Simulation summary

Calculations on an arsenic interstitial in diamond cubic Si (Fd-3m, cubic) (charge 0, spin 1/2, about Cs symmetry, nucleus: Si with 4 Si at 2.32 to 2.36 Å, 4.72 Å from the atom with the most spin, mean of 2 alike) with DD-PBE0 on HSE06 geometries (remark: the isotropic part lacks core polarization) yield a ²⁹Si isotropic hf coupling (A_xx + A_yy + A_zz)/3 of -44.3 MHz and an axial spin-dipolar term b of the ²⁹Si A-tensor (A∥ = a_iso + 2b) of -4.16 MHz.